Computed values

r2SCAN gives the neutral point defect Zn_Te in tetragonal ordered ZnS0.75Te0.25 (space group P-4m2) (32-atom cell) a theoretical largest energy gap near the Fermi level of 0.806 eV and a theoretical gap between the highest occupied and lowest unoccupied levels of 0.806 eV.

TM gives a neutral Mo vacancy in MoAs2 (space group Cmc21) (36-atom cell, As-rich) (remark: doubtful: it includes the strain energy of another functional's geometry) a defect formation enthalpy ΔH_f of 1.40 eV.